Simulation summary

HfTaAlC (hafnium tantalum aluminum carbide) (P-3m1) by r²SCAN (remark: doubtful: it includes the strain energy of another functional's geometry) -> energy of formation -0.70 eV per atom
Mg2PdZn (P4/mmm) by revPBE -> energy of formation -0.42 eV per atom
ZrPtS4 (P-3m1) by MACE-MPA-0+D3(BJ) (machine-learned potential) -> energy of formation -1.02 eV per atom
SrAg<sub>2</sub>Si<sub>2</sub> (strontium silver silicide) (I4/mmm) by PBEsol -> energy of formation -0.36 eV per atom
Y<sub>2</sub>TlGaO<sub>6</sub> (yttrium thallium gallium oxide) (R3) by PBEsol -> energy of formation -2.44 eV per atom
RuCo<sub>3</sub>NiSi<sub>10</sub> (ruthenium cobalt nickel silicide) (Cm) by PBEsol -> energy of formation -0.52 eV per atom
PtWTe<sub>4</sub> (platinum tungsten telluride) (P2/m) by MS2 (remark: doubtful: it includes the strain energy of another functional's geometry) -> energy of formation -0.04 eV per atom
TiCo<sub>6</sub>Pb<sub>3</sub>Si<sub>3</sub> (titanium cobalt lead silicide) (P3m1) by AM05 (remark: doubtful: it includes the strain energy of another functional's geometry) -> energy of formation -0.02 eV per atom
N<sub>8</sub>Si<sub>5</sub>Zr (R-3m) by PBEsol -> energy of formation -0.98 eV per atom
Al<sub>2</sub>BGaN<sub>4</sub> (Pmm2) by LDA (remark: doubtful: it includes the strain energy of another functional's geometry) -> energy of formation -0.75 eV per atom
GeSn5C2 (R3m) by PET-MAD-S 1.6 (machine-learned potential) -> energy of formation 0.59 eV per atom
B<sub>5</sub>InN<sub>6</sub> (Cm) by rev-vdW-DF2 -> energy of formation -0.89 eV per atom